DFT results

Calculations on TiNBr (titanium nitride bromide) (space group R-3m) (-3% strain along the [11-20] axis, no transverse cell relaxation) with r2SCAN+rVV10 yield a theoretical direct band gap of 1.370 eV.
Calculations on ScCuSi2O6 (space group R32) with HSE06 hybrid DFT yield a theoretical direct band gap of 3.350 eV.
Calculations on SeTe2 (space group P1) (+1% (001) biaxial strain, out-of-plane dimension fixed) with TM yield a theoretical direct band gap of 0.776 eV.
Calculations on θ-aluminum(III) oxide (space group C2/m) (under uniaxial strain of +0.8% in the [100] direction) with HSE06 hybrid DFT yield a theoretical direct band gap of 6.849 eV. When unstrained Al2O3 (α, R-3c) is measured, the band gap is 8.7 eV (single crystal).
With GW (G0W0@HSE06), we obtain for Au2LaRbBr6 (space group R3) (at the lattice parameters of RbLaIn2Br6) a theoretical direct band gap of 4.098 eV.
With TPSS, we obtain for In2O3 (diindium trioxide) (space group P63/mmc) (P = 2 GPa) a theoretical direct band gap of 1.133 eV. In experiments on In2O3 (cubic, Ia-3) at ambient pressure, the band gap is 2.8 eV.
With HSE06 hybrid DFT, we obtain for Ga4NP2Sb (space group P-4m2) a theoretical direct band gap of 0.429 eV, a Hill-averaged shear modulus G_H of 52.45 GPa, an E_VRH of 131.8 GPa, an elastic tensor component C11 of 174.7 GPa, an elastic tensor component C12 of 39.09 GPa and an elastic tensor component C13 of 64.06 GPa.
Calculations on SnSi5 (space group Imm2) (under uniaxial strain of -1.5% in the [001] direction) with HSE06 hybrid DFT yield a theoretical direct band gap of 1.104 eV.
With HSE06 hybrid DFT, we obtain for AlB7N8 (space group P3m1) (-0.5% biaxial strain in the (0001) plane) a theoretical direct band gap of 6.096 eV.
Calculations on Ag2SbAlTe4 (space group I-4) with DD-PBE0 yield a theoretical direct band gap of 1.365 eV.
Calculations on AlBN2 (space group R3m) ((0001)-plane biaxial strain: +2%) with HSE06 hybrid DFT yield a theoretical direct band gap of 5.349 eV.
With mTASK, we obtain for ordered In0.8Al0.2N (space group Imm2) (+2.4% strain along the [010] axis, no transverse cell relaxation) a theoretical direct band gap of 0.705 eV.
Calculations on Cd3Sb2S4Te2 (space group R-3m) (at the lattice parameters of Ca3Sb2S4Te2) with HSE06 hybrid DFT yield a theoretical direct band gap of 1.504 eV.
Calculations on PoGa2S4 (space group I4/m) ((001)-plane biaxial strain: +3.6%) with RS-DDH yield a theoretical direct band gap of 2.887 eV.
With MVS, we obtain for InWN3 (space group R3c) a theoretical direct band gap of 2.660 eV.
Calculations on Be4CsP3 (space group P4/mmm) (under uniaxial strain of +2% in the [100] direction) with r2SCAN meta-GGA yield a theoretical direct band gap of 0.998 eV.